Q: What does HSE06 give for a complex of Ta substituting for Zr and Cl substituting for O (TaZr–ClO) in monoclinic zirconium oxide (space group P2$_{1}$/c, no. 14) (charge +1, spin 1/2, on the O site with 3 Zr at a mean 2.09 Å, about C1 symmetry, nucleus: Cl with 1 Ta at 2.37 Å, 2 Zr at 2.45 to 2.61 Å and 3 O at 2.63 to 2.71 Å, part of the defect, 2.37 Å from the atom with the most spin) (remark: the isotropic part lacks core polarization; in a test radical the isotropic part was over 25% off the all-electron value)?
A: The chlorine-35 hyperfine interaction principal value closest to zero is -3.10 MHz, the intermediate-magnitude principal value of the ³⁵Cl hyperfine tensor is -6.09 MHz and the largest-magnitude principal value of the ³⁵Cl hyperfine tensor is -8.80 MHz.

Q: What does rev-vdW-DF2 give for SiH$_{3}$N(CH$_{3}$)$_{2}$* → N(CH$_{3}$)$_{2}$* + SiH$_{3}$* on C54-TiSi$_{2}$(111) (Si-terminated) with 1.7 C$_{6}$H$_{6}$/nm² preadsorbed (surface cell area 1.82 nm²) (remark: this method missed its lab check on clean surfaces' barriers; the barrier may be too high, as the path starts above the reactants' lowest state; the clean surface's cell may differ in width; the clean surface's value is doubtful)?
A: The coverage-induced shift of the transition-state energy from its clean-surface value, both relative to the gas phase is -0.02 eV.